r²SCAN+rVV10 predicts that TlMgSbS3 (space group P21/m) has a VB1–VB2 splitting of 0.27 eV.
r²SCAN+rVV10 predicts that ordered Mg<sub>0.75</sub>Zn<sub>0.25</sub>Se (space group P-43m, No. 215) has a VB1–VB2 splitting of 0.00 eV.
DFT (r2SCAN) predicts that K<sub>3</sub>InF<sub>4</sub> (space group Pmn2<sub>1</sub>, No. 31) has a VB1–VB2 splitting of 0.00 eV.
r²SCAN+rVV10 predicts that Cs<sub>6</sub>InAs<sub>3</sub> (space group P2<sub>1</sub>/m, No. 11) has a VB1–VB2 splitting of 0.00 eV.
r²SCAN+rVV10 gives CsBaVS<sub>4</sub> (space group P2<sub>1</sub>/m, No. 11) a VB1–VB2 splitting of 0.07 eV.
DFT (r2SCAN) gives CuPF<sub>6</sub> (space group Fm-3m, No. 225) a VB1–VB2 splitting of 0.00 eV.
DFT (r2SCAN) predicts that Li2Sr6Cr2ON8 (space group P-1) has a VB1–VB2 splitting of 0.03 eV.
r²SCAN+rVV10 gives CsAgCaBr4 (space group P21/m) a VB1–VB2 splitting of 0.06 eV.
DFT (r2SCAN) predicts that Sr<sub>2</sub>Ca<sub>2</sub>P<sub>2</sub>O (space group I4/mmm, No. 139) has a VB1–VB2 splitting of 0.00 eV.
r²SCAN+rVV10 predicts that C6H4BCl3N2Se (space group C2/m) has a VB1–VB2 splitting of 0.49 eV.
r²SCAN+rVV10 predicts that Rb<sub>5</sub>AgO<sub>2</sub>S (space group P4/mmm, No. 123) has a VB1–VB2 splitting of 0.00 eV.
DFT (r2SCAN) gives PON (space group Cc) a VB1–VB2 splitting of 0.07 eV.
r²SCAN+rVV10 predicts that Fr<sub>2</sub>PoBr<sub>4</sub>Cl<sub>2</sub> (space group I4/mmm, No. 139) has a VB1–VB2 splitting of 0.34 eV.
r²SCAN+rVV10 predicts that K<sub>2</sub>CdBr<sub>3</sub>Cl (space group Immm, No. 71) has a VB1–VB2 splitting of 0.00 eV.
r²SCAN+rVV10 gives Y<sub>3</sub>Ag<sub>3</sub>HfSe<sub>8</sub> (space group R-3m, No. 166) a VB1–VB2 splitting of 0.00 eV.
r²SCAN+rVV10 gives CsAsSe<sub>2</sub> (space group Pbca, No. 61) a VB1–VB2 splitting of 0.00 eV.
DFT (r2SCAN) gives Mg6CdZnO8 (space group P4/mmm) a VB1–VB2 splitting of 0.35 eV.
DFT (r2SCAN) gives ZnGeTeO<sub>6</sub> (space group P312, No. 149) a VB1–VB2 splitting of 0.13 eV.
r²SCAN+rVV10 predicts that C7H11NO8Sr (space group P-1) has a VB1–VB2 splitting of 0.01 eV.
DFT (r2SCAN) predicts that Ca<sub>6</sub>Pb<sub>2</sub>NH (space group Fm-3m, No. 225) has a VB1–VB2 splitting of 0.00 eV.
r²SCAN+rVV10 gives AuS2Cl2 (space group P-1) a VB1–VB2 splitting of 0.28 eV.
DFT (r2SCAN) gives β-K<sub>2</sub>CrO<sub>4</sub> a VB1–VB2 splitting of 0.00 eV.
r²SCAN+rVV10 gives CaGe<sub>3</sub>Se<sub>4</sub> (space group Pm, No. 6) a VB1–VB2 splitting of 0.42 eV.
r²SCAN+rVV10 predicts that RbTbGeBr6 (space group P312) has a VB1–VB2 splitting of 0.90 eV.